Calculated properties

* (0001) face of hexagonal-phase La2O3 after hydroxylation, with OH at an areal density of 10.0 nm⁻², C atom (in C12H29N3Ta; bonded to 3 H and C; one of 7 alike) of the adsorbed product of the step O-H* + Ta(NtBu)(NEt2)3 → O-Ta(NtBu)(NEt2)2* + HNEt2, surface coverage 0.83 nm⁻²: PBEsol ΔSCF on r²SCAN+rVV10 geometries (remark: its lab check passed, but had no case like this; one of several forms of this termination; the surface is metastable, as it has a lower form; the product may have lower forms; a little less sure, as it converged slowly) C 1s core-level binding energy (CLBE, from the surface's pre-adsorption vacuum level, aligned to one measured peak) 288.30 eV